compound  case  functional  remark  result
clean α-Al2O3(0001) surface  surface Al atom (bonded to 6 O; 0.7 Å below the adsorbate-free surface's top heavy atom) beside the adsorbed product of the step Hf(NEtMe)4 → Hf(NEtMe)3* + NEtMe*, coverage = 0.73/nm2  HSE06 ΔSCF on r²SCAN+rVV10 geometries  its lab check passed, but had no case like this; its calibration, in a metal, may not carry over; the product may have lower forms  Al 2p3/2 XPS binding energy referred to the vacuum level of the surface before adsorption and calibrated to a single measured peak 78.49 eV
bare Al(111)  surface Al atom (bonded to 6 Al, and to Cl and Mo of the adsorbate; 0.3 Å above the adsorbate-free surface's top heavy atom) beside the adsorbed product of the step MoCl5 → MoCl4* + Cl*, coverage 0.91 per nm²  PBEsol ΔSCF on r²SCAN+rVV10 geometries  its lab check passed, but had no case like this; the product may have lower forms  Al 2p3/2 core-level binding energy relative to EF (calibrated against one experimental peak) 73.18 eV; Al 2p3/2 binding energy shift relative to the substrate peak 0.54 eV
(0001)-oriented β-Si3N4 with surface concentrations of 6.0 × 10¹⁴ NH2/cm² and 6.0 × 10¹⁴ NH/cm²  Al atom (bonded to 3 N, and to N of the surface) of intact adsorbed Al(NMe2)3, coverage = 0.67/nm2  PBEsol ΔSCF on r²SCAN+rVV10 geometries  its lab check passed, but had no case like this; its calibration, in a metal, may not carry over  Al 2p3/2 XPS binding energy referred to the vacuum level of the surface before adsorption and calibrated to a single measured peak 76.49 eV
bare AlN(10-10)  surface Al atom (bonded to 3 N, and to O of the adsorbate; 0.1 Å above the adsorbate-free surface's top heavy atom) beside reacted EtOH (split into C2H5O (on Al) and H (on N)), coverage 1.08 per nm²  r²SCAN ΔSCF on r²SCAN+rVV10 geometries  its lab check passed, but had no case like this; its calibration, in a metal, may not carry over; other products may be lower  Al 2p3/2 XPS binding energy referred to the vacuum level of the surface before adsorption and calibrated to a single measured peak 77.91 eV
dried amorphous SiO2, with strained, exposed Si and 1.4 free OH per nm²  Al atom (bonded to 2 C, and to O of the surface) of intact adsorbed AlMe3, coverage 0.69 per nm²  r²SCAN ΔSCF on r²SCAN+rVV10 geometries  its lab check passed, but had no case like this; one small patch, and a learned potential made the glass; the surface is metastable, as it has a lower form; partly dissociated, with a bond stretched by over 18%; its calibration, in a metal, may not carry over; at best metastable, as a reacted form is lower  Al 2p3/2 XPS binding energy referred to the vacuum level of the surface before adsorption and calibrated to a single measured peak 80.25 eV
clean (110) surface of RuAl  surface Al atom (bonded to 6 Ru and 4 Al, and to C of the adsorbate; level with the adsorbate-free surface's top heavy atom) beside reacted GaMe3 (split into CH3Ga (on Ru), CH3 (on Ru) and CH3 (on Al and Ru)), coverage = 1.00/nm2  PBEsol ΔSCF on r²SCAN+rVV10 geometries  its lab check passed, but had no case like this; its calibration, in a metal, may not carry over; other products may be lower  Al 2p3/2 core-level binding energy relative to EF (calibrated against one experimental peak) 72.22 eV
bare NiAl(110)  surface Al atom (bonded to 6 Ni and 3 Al, and to F of the adsorbate; 0.1 Å above the adsorbate-free surface's top heavy atom) beside reacted WF6 (split into F5W (on Al and Ni) and F (on Al)), coverage 1.08 per nm²  r²SCAN ΔSCF on r²SCAN+rVV10 geometries  its lab check passed, but had no case like this; its calibration, in a metal, may not carry over; other products may be lower  Al 2p3/2 core-level binding energy relative to EF (calibrated against one experimental peak) 72.93 eV